Simulation summary

formula & symmetry & method & magnetic moment [μB/atom] \\
\hline
K2Li2Ba4Ag4Po3Te9 & Pmm2 & PBEsol & 0.00 \\